PET-OMat-S (machine-learned potential) gives hexagonal Ti2CoAl3 in P6_3/mmc (remark: without LO-TO splitting) a highest zone-center phonon of 517 cm-1. PET-OMat-S (machine-learned potential) predicts that tetragonal TiTa2Mo in P4/mmm (remark: without LO-TO splitting) has a highest zone-center phonon of 232 cm-1. HSE06 gives hexagonal ZrCuSi in P6_3/mmc (remark: without LO-TO splitting) a highest zone-center phonon of 378 cm-1. SevenNet-l3i5+D3(BJ) (machine-learned potential) predicts that trigonal CsCdIrCl6 in P312 (remark: without LO-TO splitting) has a highest zone-center phonon of 322 cm-1. PET-OMAD-S (machine-learned potential) predicts that monoclinic Ti2MoSiGe5 in C2 (remark: without LO-TO splitting) has a highest zone-center phonon of 340 cm-1. r2SCAN+D4 predicts that rhombohedral Li6UO6 in R-3m (+3% biaxial strain in the (0001) plane) (remark: without LO-TO splitting) has a highest zone-center phonon of 703 cm-1. PBEsol predicts that tetragonal Ni2CuGa in P4/mmm (remark: without LO-TO splitting) has a highest zone-center phonon of 278 cm-1. vdW-DF3-opt1 gives cubic TiMnIrGe in F-43m (remark: without LO-TO splitting) a highest zone-center phonon of 248 cm-1. SevenNet-l3i5 (machine-learned potential) predicts that orthorhombic CuAu2Sb in Pmmm (remark: without LO-TO splitting) has a highest zone-center phonon of 153 cm-1. PBEsol gives orthorhombic Ag5Pt4Ni in Pmmm (remark: without LO-TO splitting) a highest zone-center phonon of 215 cm-1. MACE-MPA-0 (machine-learned potential) gives FeMnCo2Pd8 in P-31m (remark: without LO-TO splitting) a highest zone-center phonon of 240 cm-1. SOGGA11 predicts that MgZrS2 in P63/mmc (remark: without LO-TO splitting) has a highest zone-center phonon of 403 cm-1. N12 predicts that AuRhS2 in P63/mmc (remark: without LO-TO splitting) has a highest zone-center phonon of 429 cm-1. PET-OMAD-S (machine-learned potential) gives orthorhombic Cu2GeS2Te in Imm2 (remark: without LO-TO splitting) a highest zone-center phonon of 355 cm-1. PET-OMat-S+D3(BJ) (machine-learned potential) gives monoclinic C8H6N2S6 in P2_1/c (at 0.5 GPa) (remark: without LO-TO splitting) a highest zone-center phonon of 3099 cm-1. SevenNet-l3i5+D3(BJ) (machine-learned potential) gives trigonal Zn3SiSe2F6 in P-3m1 (remark: without LO-TO splitting) a highest zone-center phonon of 692 cm-1. MACE-MPA-0 (machine-learned potential) predicts that Ni8Zn in I4/mmm (remark: without LO-TO splitting) has a highest zone-center phonon of 245 cm-1. r²SCAN gives half-Heusler VCoGe (remark: without LO-TO splitting) a highest zone-center phonon of 302 cm-1. HSE06 predicts that PbZrN2 in R-3m (remark: without LO-TO splitting) has a highest zone-center phonon of 569 cm-1. PET-OMat-S (machine-learned potential) predicts that Co2PtNi in P4/mmm (remark: without LO-TO splitting) has a highest zone-center phonon of 235 cm-1. rVV10 gives monoclinic CdBiI in P2_1/m (remark: without LO-TO splitting) a highest zone-center phonon of 151 cm-1. PET-MAD-S 1.6 (machine-learned potential) gives CaZn5As4 in P-3m1 (remark: without LO-TO splitting) a highest zone-center phonon of 217 cm-1. MACE-MPA-0 (machine-learned potential) predicts that tetragonal CrRu8 in I4/mmm (remark: without LO-TO splitting) has a highest zone-center phonon of 200 cm-1. PBEsol gives monoclinic Mg2Nb2O7 in C2/m (remark: without LO-TO splitting) a highest zone-center phonon of 914 cm-1. rev-vdW-DF2 gives monoclinic CuAlTe2 in Pm (remark: without LO-TO splitting) a highest zone-center phonon of 338 cm-1. r²SCAN gives tetragonal ZrVCu2Pb4 in P4mm (remark: without LO-TO splitting) a highest zone-center phonon of 160 cm-1. rVV10 predicts that monoclinic W4S2Te3Se3 in Pm (remark: without LO-TO splitting) has a highest zone-center phonon of 359 cm-1. PBEsol predicts that trigonal RbKPb2As2 in P3m1 (remark: without LO-TO splitting) has a highest zone-center phonon of 183 cm-1. r²SCAN gives C15 Au2Pb (-1.5% biaxial strain in the (001) plane) (remark: without LO-TO splitting) a highest zone-center phonon of 179 cm-1. PBEsol gives orthorhombic MnNi5Ag6 in Immm (remark: without LO-TO splitting) a highest zone-center phonon of 240 cm-1. PBEsol gives Sc2AsSe in Pmmn (remark: without LO-TO splitting) a highest zone-center phonon of 271 cm-1. PET-OMat-S (machine-learned potential) predicts that monoclinic Ni3Cu2Al in C2/m (remark: without LO-TO splitting) has a highest zone-center phonon of 324 cm-1.